DFT results

## cubic ZnYScAl (space group F-43m, #216)
DFT (LDA) results
volume per atom: 19.8 Å³ per atom

## InGa2PAs2 (space group Cm)
DFT (LDA) results
ΔH$_f$: -0.29 eV/atom